PBEsol gives YGaAl₂N₄ (yttrium gallium aluminum nitride) [Pmm2] an electron effective mass m* of 0.53 m_0. PBEsol gives intermetallic Mg₃Sc₂ [R3̄m] a density of states within about 0.2 eV of the Fermi energy of 1.082 states/eV per atom, a G_VRH of 16.86 GPa, an E_VRH of 44.70 GPa, an elastic stiffness coefficient c11 of 77.76 GPa, an elastic stiffness coefficient c12 of 33.08 GPa and an elastic stiffness coefficient c13 of 14.53 GPa. PBEsol gives SrSF6 [C2] a static εr of 9.1. LDA predicts that GePTe3 [R-3] (-3% biaxial strain in the (0001) plane) has an E_strain of 15.94 meV per atom and an average in-plane normal stress (+ tensile, − compressive) of -3.168 GPa. r²SCAN gives ordered InP₀.₄As₀.₆ [Cm] (at 1.5 GPa) a mean atomic volume of 26.7 A^3/atom. PET-MAD-S 1.6 (machine-learned potential) gives wurtzite boron monoarsenide [P6₃mc] an orientation-averaged phonon thermal conductivity at 300 K of 961.3 W/mK, a lattice contribution to the thermal conductivity normal to the c axis at 300 K of 1014 W/mK, a c-axis κ_lat at 300 K of 855.3 W/mK and an isotopically pure lattice thermal conductivity κ_pure at 300 K, averaged over x, y and z of 1087 W/mK. When BAs (zincblende, F-43m) is measured, the thermal conductivity is 1260 W/(m K) (single crystal, 298 K, isotopically pure 10B, highest of many spots, time-domain thermoreflectance) and the thermal conductivity is 1200 W/(m K) (single crystal, two-step CVT growth). r²SCAN predicts that CaZnO₂ (calcium zinc oxide) [P4/mmm] has a mean atomic volume of 12.2 A^3/atom. PET-OMAD-S (machine-learned potential) gives intermetallic V₅Ru [Cmmm] a G_VRH of 67.45 GPa, an E_VRH of 182.3 GPa, a Poisson's ratio (Voigt–Reuss–Hill average) of 0.351, a vL (polycrystal) of 6.212 km/s, a polycrystalline transverse sound velocity of 2.973 km/s and a Debye temperature ΘD from the average sound velocity of 424.4 K. LDA predicts that intermetallic Ca₃Pd₆SnPb₂ [Immm] (remark: doubtful: it includes the strain energy of another functional's geometry) has a formation energy of -0.64 eV per atom. PBEsol gives Cu₂ScAlSe₄ (copper scandium aluminum selenide) [I4̄2m] (+1.5% biaxial strain in the (001) plane, other dimensions held) (remark: doubtful) a static εr of 11.3. LDA+SOC predicts that La2Zn3Cd [P-6m2] has a density of states within about 0.4 eV of the Fermi energy of 0.924 states/eV per atom. optB86b-vdW gives intermetallic NiCuAl [Imm2] a formation energy of -0.35 eV per atom.